Crystal; Space group; Theory; Mean atomic volume [Å³ per atom]
Sr4Pd3Sn; Pmm2; DFT-PBEsol; 28.6